Calculated properties

Calculations on the (100) facet of CoFeNi3 (space group I4mm) (film 6.1 angstroms in thickness) with HSE06 yield a largest single-site spin moment (m_max) of 3.344 μB. With r2SCAN, we obtain for a neutral Al-on-As antisite in Al4PAs2Sb (space group Amm2) (32-atom cell, from the pure elements) a formation energy of 3.50 eV.